First-principles data

crystal; symmetry; case; theory; remark; static k value; lab value
SrZrTeO₆; #149; -; DFT (PBEsol); -; 11.9; -
A-type La₂O₃; -; -2% isotropic strain within the (112̄0) plane; DFT (PBEsol); -; 24.6; unstrained La2O3 (hexagonal, P-3m1): static permittivity 30
Al₂GaPAs₂; #44; -; DFT (PBEsol); -; 12.2; -
YSc₂GaN₄; #8; -; DFT (PBEsol); -; 48.0; -
AgAu₃Al₄O₈; #166; -; r2SCAN+D4; doubtful; 11.2; -
UO3; P212121; -; DFT (PBEsol); -; 27.4; -
Si₂H₈NO₂P; #14; -; r2SCAN+D3(BJ)-ATM; -; 4.9; -
Ga₂AlN₂P; #44; -; GAM; doubtful; 12.3; -
HfSeI₂; #160; -; DFT (PBEsol); doubtful: it relaxed to a cell whose proportions differ from the given one's by over 8%; 13.6; -
weberite-type La₃NbO₇; #62; (100) plane strained biaxially by +2.4%, remaining dimensions unchanged; DFT (PBEsol); -; 35.2; -
Mg₂GeO₄; #122; -; DFT (PBEsol); -; 9.7; -
anatase-type ZrO₂; -; -; DFT (PBEsol); -; 15.6; ZrO2 (phase not stated): static permittivity 25 (gate dielectric)